Computed values

(001) γ-SnF2 surface (space group #92), 8.2 Å thick layer by DFT (PBEsol) => electron affinity 2.18 eV
(100) rutile TiO2 surface (space group #136), 6.9 Å thick layer by DFT (PBE) => electron affinity 5.71 eV; vs measured: TiO2 (rutile, P42/mnm): electron affinity 4 eV (single crystal, vacuum-reduced n-type, derived using Au work function 4.9 eV, Au Schottky barrier height)
(11-20) rhombohedral ZnMgSe2 surface (space group #160), 8.2 Å thick layer by DFT (PBEsol) => electron affinity 3.72 eV
(10-11) T2-Al2MgC2 surface, 5.2 Å thick layer by PBEsol+D3 => electron affinity 2.34 eV
CdCl2-type CoCl2, two-dimensional structure, 3 layers thick by HSE03 => electron affinity 4.21 eV
ZrNCl, sheet by revTPSS => electron affinity 4.68 eV
(11-20) rhombohedral Sn2GeSi surface (space group #160), 8.6 Å slab, dangling bonds saturated with H by r2SCAN meta-GGA => electron affinity 3.40 eV
(11-20) rhombohedral InAlN2 surface (space group #160), 4.9 Å thick layer by DFT (PBEsol) => electron affinity 4.45 eV
(010) monoclinic Al6P2As3Sb surface (space group #8), 12.1 Å thick layer by DFT (PBE) => electron affinity 3.87 eV
hexagonal GaSe (space group #187), two-dimensional structure, 1L by PBEsol+D3(BJ) => electron affinity 3.64 eV; vs measured: GaSe (phase not stated): electron affinity 3.35 eV
HfSSe (space group C2/m), sheet, 3 layers by HSE06@PBE => electron affinity 4.80 eV
hexagonal WSeTe (space group #186), two-dimensional structure, 3 layers thick by DFT-LDA (remark: doubtful) => electron affinity 5.33 eV
Pb2SSe (space group R-3m), (11-20) surface, 8.6 Å film by r2SCAN meta-GGA => electron affinity 3.37 eV
(010) orthorhombic B3SbAs2 surface (space group #44), 20.9 Å thick layer by r2SCAN meta-GGA => electron affinity 4.66 eV
(11-20) rhombohedral NaTlF2 surface (space group #166), 7.0 Å thick layer by DFT-LDA => electron affinity 2.22 eV
(110) vacancy-ordered double perovskite SnCs2Cl6 surface, 3.7 Å thick layer by DFT (PBEsol) => electron affinity 3.86 eV
(11-20) trigonal MoSnSrO6 surface (space group #149), 5.3 Å thick layer by DFT (PBE) => electron affinity 5.39 eV
SiC, two-dimensional structure by DFT-LDA => electron affinity 2.79 eV
(100) tetragonal Zn4Se2TeS surface (space group #121), 5.7 Å thick layer by WC => electron affinity 3.73 eV
(001) monoclinic TiHfO4 surface (space group #12), 7.2 Å thick layer by DFT (PBEsol) => electron affinity 4.07 eV
(10-10) wurtzite MgTe surface, 16.0 Å thick layer by r2SCAN+D3(BJ) => electron affinity 3.13 eV
BaTe3 (space group P-421m), (100) surface, 15.8 Å film by PBE+D3 => electron affinity 4.02 eV
1T-HfSe2, two-dimensional structure, 3 layers thick by PBE+D3(BJ) => electron affinity 5.06 eV
(100) monoclinic SnZnO3 surface (space group #12), 12.6 Å thick layer by HSE06@PBE => electron affinity 5.37 eV